Computed values

With r2SCAN molecular dynamics, we obtain for the recoil ejection of H from the surface of clean Si(100)-p(2×2) buckled-dimer surface after addition of 0.8 HCl per nm² (kick along the outward normal to the H atom, which has 1 H-Si bond to the surface and lies 0.49 Å below the highest atom, 1.18 nm² cell at 0 K, one trajectory after a recoil of 3.683 eV) a kinetic energy of H along the surface normal at t = 2.14 fs of 2.58 eV, a kinetic energy of H along the surface normal at t = 4.97 fs of 1.16 eV, a kinetic energy of H along the surface normal at t = 9.22 fs of 0.50 eV and a kinetic energy of H along the surface normal at t = 15.28 fs of 0.25 eV.

Calculations on the recoil ejection of H from the surface of AlN(10-10) with OH on all top-layer Al sites and H on all top-layer N sites, one per site (kick along the outward normal to the H atom, which has 1 H-O bond to the surface and is outermost, 0.93 nm² cell at 0 K, one trajectory after a recoil of 6.419 eV) with r2SCAN molecular dynamics yield a kinetic energy of H along the surface normal at t = 1.61 fs of 4.59 eV, a kinetic energy of H along the surface normal at t = 3.69 fs of 1.84 eV, a kinetic energy of H along the surface normal at t = 7.36 fs of 0.44 eV, a kinetic energy of H along the surface normal at t = 15.4 fs of 0.19 eV, a kinetic energy of H along the surface normal at t = 23.04 fs of 0.18 eV and a kinetic energy of H along the surface normal at t = 32.24 fs of 0.17 eV.

Calculations on the recoil ejection of H from the surface of β-Si3N4(0001) with 6.0 F per nm² and 6.0 NH per nm² (kick 50° from the outward normal at a random open azimuth to the H atom, which has 1 H-N bond to the surface and lies 0.45 Å below the highest atom, 1.50 nm² cell at 0 K, one trajectory after a recoil of 7.674 eV) with r2SCAN molecular dynamics yield a kinetic energy of H along the surface normal at t = 2.5 fs of 1.15 eV, a kinetic energy of H along the surface normal at t = 14.07 fs of 0.03 eV, a kinetic energy of H along the surface normal at t = 23.62 fs of 0.35 eV, a kinetic energy of H along the surface normal at t = 29.57 fs of 0.46 eV, a kinetic energy of H along the surface normal at t = 34.5 fs of 0.58 eV and a kinetic energy of H along the surface normal at t = 39.26 fs of 0.58 eV.